the dissociation of adsorbed SiHCl3 into adsorbed SiHCl2 and Cl on Ni/Si-terminated NiSi(010) (b < a < c setting) was studied in optB88-vdW//rev-vdW-DF2 (remark: the same calculation in rev-vdW-DF2 missed its lab check), where its transition-state energy relative to the adsorbed reactant equals 0.25 eV and its E_a,app (from the gas-phase reactant) equals -0.73 eV.
the surface reaction CH3C* → CH2C* + H* over η2-CuAl(001) (Al/Cu termination, b < c < a setting) was studied in rev-vdW-DF2 (remark: this method missed its lab check), where its transition-state energy relative to the adsorbed reactant equals 1.28 eV.
Within optB88-vdW//rev-vdW-DF2, splitting of chemisorbed CH3CHCHC(CH3)O into adsorbed CH3CCHC(CH3)O and a hydrogen adatom on Al-terminated NiAl(100) (remark: the same calculation in rev-vdW-DF2 missed its lab check) is found to have a transition-state energy relative to the adsorbed reactant of 1.20 eV and an E_a,app (from the gas-phase reactant) of -2.25 eV.
Within optB88-vdW//rev-vdW-DF2, the elementary step Rh(CH2CHCH2)(CO)* + * → Rh(CH2CHCH2)* + CO* on Rh(100) (remark: the same calculation in rev-vdW-DF2 missed its lab check) is found to have a transition-state energy relative to the adsorbed reactant of 0.23 eV.
Within r²SCAN+rVV10//rev-vdW-DF2, the splitting of surface-bound AlH(CH3)2 into adsorbed Al(CH3)2 and one hydrogen adatom on the aluminum-terminated (110) face of Al3Ta precovered with 8.6 chlorine atoms per square nanometer (1.4 nm² cell) (remark: the same calculation in rev-vdW-DF2 missed its lab check on clean surfaces' barriers; the surface itself rearranges; the layer rearranges into a lower form than its reference; the layer has a lower arrangement that the search missed; counts from the reactant's rearranged layer; may include a further rebuilding of the surface; the barrier may be too low, as DFT didn't follow the whole path) is found to have a transition-state energy relative to the adsorbed reactant of 0.10 eV.
the reaction Ni(dmap)* → Ni* + dmap* on Al-terminated Ni2Al3(10-11) (dmap: 1-dimethylamino-2-propoxide) was studied in RPBE//rev-vdW-DF2 (remark: an earlier saddle may be higher), where its transition-state energy relative to the adsorbed reactant equals 0.94 eV.
SiICH3* → CH3* + SiI* on the Si/Ti-terminated C54-TiSi2(131) surface, indexed with a < b < c was studied in rev-vdW-DF2 (remark: this method missed its lab check), where its transition-state energy relative to the adsorbed reactant equals 1.32 eV.
Within optB88-vdW//rev-vdW-DF2, the reaction Co(iPr-dad)2* → Co(iPr-dad)* + iPr-dad* on Co/Si-terminated CoSi(100) precovered with 3.8 I per nm² (1.56 nm² cell, iPr-dad: 1,4-diisopropyl-1,4-diazabutadiene) (remark: the same calculation in rev-vdW-DF2 missed its lab check on clean surfaces' barriers; the barrier may be too high, as the path starts above the reactants' lowest state; the search may have missed a lower arrangement of the layer; a lower path may have been missed; DFT didn't follow the whole path) is found to have a transition-state energy relative to the adsorbed reactant of 1.60 eV.